Calculations on Na2Hf2O5 (space group C2/m, #12) (+1.5% uniaxial strain along [100], other dimensions held) with r2SCAN meta-GGA yield a calculated energy band gap of 4.08 eV.
Calculations on Ga5AlP4As2 (space group Pmm2, #25) with HSE06 hybrid DFT yield a calculated energy band gap of 1.93 eV.